Computed values

Within r²SCAN, PbTi2O6 (P-31m) is found to have a theoretical density of 6.45 g cm⁻³, an energy above the convex hull of competing phases of 19 meV per atom and a cohesive energy of 5.77 eV/atom. Within r²SCAN, cobalt (Fm-3m) is found to have a theoretical density of 9.03 g cm⁻³, an energy above the convex hull of competing phases of 6 meV per atom, a cohesive energy of 4.73 eV/atom and an electronic density of states at the Fermi level N(EF) of 0.62 per eV per atom. Experimentally, it has a density of 8.8 g/cm³ (fcc, 298 K) and a cohesive energy of 440 kJ/mol, or 4.56 eV per atom (fcc, heat of atomization at 298 K). Within r2SCAN+U, NiVO4 (C2/m) is found to have a theoretical density of 4.32 g cm⁻³, an energy above the convex hull of competing phases of 125 meV per atom and an electronic density of states at the Fermi level N(EF) of 0.17 per eV per atom. Within r²SCAN, Zr4N3 (C2/m) is found to have a theoretical density of 6.97 g cm⁻³, an energy above the convex hull of competing phases of 1 meV per atom, a cohesive energy of 7.01 eV/atom and an electronic density of states at the Fermi level N(EF) of 0.36 per eV per atom.